Within revTPSS, SiGe in #160 is found to have a calculated Eg (direct) of 0.837 eV.